When Cu$_{4}$Pd (#87) (+1.5% uniaxial deformation along [001]) is calculated with vdW-DF-C09, the N(E) within ~0.2 eV of E$_{F}$ is 0.310 states/eV per atom, the strain-induced change in total energy is 0.608 meV per atom and the uniaxial stress (tension positive) is 1.040 GPa.
We ran DFT-PBEsol on Y3ZrSn2 (P-4m2) (on the lattice of Sc3ZrSn2) and found that its N(E) within ~0.2 eV of E$_{F}$ is 0.742 states/eV per atom.
We ran r²SCAN+rVV10 on GeTiZr (#129) (remark: doubtful: the average over energy may be far from the value at the Fermi level itself, and can even change the other way) and found that its N(E) within ~0.2 eV of E$_{F}$ is 0.783 states/eV per atom.
We ran HSE03 on La2Ir2Cu (Immm) and found that its N(E) within ~0.2 eV of E$_{F}$ is 0.495 states/eV per atom.
When F$_{6}$YZr (#225) (+1% uniaxial deformation along [110]) is calculated with OFR2, the N(E) within ~0.2 eV of E$_{F}$ is 0.953 states/eV per atom.
When Ru2IrAg (Pmmm) is calculated with DFT-r2SCAN, the N(E) within ~0.2 eV of E$_{F}$ is 1.085 states/eV per atom, the mean carrier speed at the Fermi energy is 3.592 10⁵ m/s, the intraband plasma frequency ω$_{p}$ (isotropic average) is 6.054 eV and the orientationally averaged ρλ figure of merit is 6.651 10⁻¹⁶ Ω m².
We ran DFT-r2SCAN on OPtSc$_{3}$ (#221) and found that its N(E) within ~0.2 eV of E$_{F}$ is 1.099 states/eV per atom, its intraband plasma frequency ω$_{p}$ (isotropic average) is 3.844 eV and its orientationally averaged ρλ figure of merit is 9.957 10⁻¹⁶ Ω m².
When AuIn$_{2}$ (#225) ((110) biaxial strain, ε$_{∥}$ = +1%, ε$_{⊥}$ = 0) is calculated with r²SCAN+SOC, the N(E) within ~0.2 eV of E$_{F}$ is 0.338 states/eV per atom, the mean carrier speed at the Fermi energy is 11.38 10⁵ m/s, the strain-induced change in total energy is 1.904 meV per atom and the mean in-plane stress (negative in compression) is 1.447 GPa.
We ran WC on BaCuGe$_{2}$ (#166) (using the BaPdGe$_{2}$ cell parameters) (remark: doubtful: the average over energy may be far from the value at the Fermi level itself, and can even change the other way) and found that its N(E) within ~0.2 eV of E$_{F}$ is 0.486 states/eV per atom.
We ran DFT-PBEsol on Pt$_{3}$W (#123) and found that its N(E) within ~0.2 eV of E$_{F}$ is 0.740 states/eV per atom, its mean carrier speed at the Fermi energy is 5.297 10⁵ m/s, its intraband plasma frequency ω$_{p}$ (isotropic average) is 6.938 eV, its Drude plasma frequency for light polarized in the basal plane is 7.688 eV, its intraband plasma frequency ω$_{p}$ (E ∥ c) is 5.116 eV and its orientationally averaged ρλ figure of merit is 6.695 10⁻¹⁶ Ω m².
We ran DFT-PBEsol on B2 rhodium aluminide (biaxially strained by -2% in the (110) plane) and found that its N(E) within ~0.2 eV of E$_{F}$ is 0.296 states/eV per atom, its mean carrier speed at the Fermi energy is 5.332 10⁵ m/s, its strain-induced change in total energy is 14.08 meV per atom and its mean in-plane stress (negative in compression) is -9.016 GPa.
When Y2AuCu (Amm2) is calculated with DFT (LDA), the N(E) within ~0.2 eV of E$_{F}$ is 0.773 states/eV per atom and the mean carrier speed at the Fermi energy is 3.304 10⁵ m/s.
When Sr2AgGa (Amm2) is calculated with DFT-HSE06, the N(E) within ~0.2 eV of E$_{F}$ is 0.693 states/eV per atom and the mean carrier speed at the Fermi energy is 4.719 10⁵ m/s.
We ran DFT-PBEsol on As$_{2}$In$_{3}$N (#156) (+3% uniaxial deformation along [0001]) and found that its N(E) within ~0.2 eV of E$_{F}$ is 0.158 states/eV per atom, its intraband plasma frequency ω$_{p}$ (isotropic average) is 1.604 eV, its Drude plasma frequency for light polarized in the basal plane is 1.799 eV, its intraband plasma frequency ω$_{p}$ (E ∥ c) is 1.115 eV, its orientationally averaged ρλ figure of merit is 79.00 10⁻¹⁶ Ω m² and its bulk resistivity × MFP, basal plane is 63.44 10⁻¹⁶ Ω m².
When CrPdNi4 (F-43m) (on the lattice of WPdNi4) is calculated with DFT-HSE06, the N(E) within ~0.2 eV of E$_{F}$ is 0.436 states/eV per atom, the spin polarization near the Fermi level is -48.31 % and the maximum local spin moment is 3.755 μB.
We ran DFT-HSE06 on AlPtTa (#74) and found that its N(E) within ~0.2 eV of E$_{F}$ is 0.430 states/eV per atom.
When ZrSi2-type hafnium disilicide (biaxially strained by +1% in the (010) plane) is calculated with rev-vdW-DF2, the N(E) within ~0.2 eV of E$_{F}$ is 0.259 states/eV per atom.
When LiPSn (#186) (using the LiZnP cell parameters) is calculated with revTPSS, the N(E) within ~0.2 eV of E$_{F}$ is 0.296 states/eV per atom.
When CaCu$_{4}$P$_{2}$ (#166) (biaxially strained by -0.5% in the (0001) plane) is calculated with DFT-PBEsol, the N(E) within ~0.2 eV of E$_{F}$ is 0.217 states/eV per atom, the strain-induced change in total energy is 0.619 meV per atom and the mean in-plane stress (negative in compression) is -1.368 GPa.
When Au$_{2}$NSr$_{4}$ (#139) is calculated with HISS, the N(E) within ~0.2 eV of E$_{F}$ is 0.365 states/eV per atom.
We ran DFT-PBEsol on Pt3Au2 (R-3m) (+1.5% shear strain between [11-20] and [0001]) and found that its N(E) within ~0.2 eV of E$_{F}$ is 0.990 states/eV per atom, its strain-induced change in total energy is 0.366 meV per atom and its shearing stress is 0.500 GPa.
We ran HISS on CNRuTi$_{3}$ (#38) and found that its N(E) within ~0.2 eV of E$_{F}$ is 0.402 states/eV per atom.
We ran DFT-r2SCAN on Ag$_{2}$GeTe$_{3}$ (#44) (using the Ag$_{2}$SiTe$_{3}$ cell parameters) and found that its N(E) within ~0.2 eV of E$_{F}$ is 0.167 states/eV per atom.
We ran optB88-vdW on TiNi2Pb (Fm-3m) and found that its N(E) within ~0.2 eV of E$_{F}$ is 0.675 states/eV per atom and its mean carrier speed at the Fermi energy is 3.221 10⁵ m/s.